Calculations on ZrGe (P63/mmc) (started as NiAs type) with DFT (r2SCAN) yield a computed VBM–CBM gap of 0.00 eV. In the lab, ZrGe (Pnma) shows a band gap of 0 eV (metallic, no gap).
Calculations on ordered In₀.₁₂₅Ga₀.₈₇₅Te₀.₃₇₅Se₀.₆₂₅ (#156) ((0001) biaxial strain, ε = -1.5%) with mTASK yield a computed VBM–CBM gap of 1.06 eV.
Calculations on HgN₃ (mercurous azide) (#14) (under 1 GPa pressure) with B1WC yield a computed VBM–CBM gap of 3.38 eV.
With rMS-RPBEl, we obtain for SnTe₂ (tin ditelluride) (#186) (uniaxial strain ε = -3% along [0001]) a computed VBM–CBM gap of 0.00 eV.
With hybrid DFT (HSE06), we obtain for ordered Hg₀.₄Mg₀.₆S₀.₈Se₀.₂ (#160) a computed VBM–CBM gap of 1.51 eV.
Calculations on AgBC4N4 (P-43m) (at 1.5 GPa) with WC yield a computed VBM–CBM gap of 4.16 eV.
Calculations on In2Te (Fmm2) with MS-PBEl yield a computed VBM–CBM gap of 0.00 eV.
Calculations on CdHgZn2Te4 (Cm) with optB86b-vdW yield a computed VBM–CBM gap of 0.27 eV.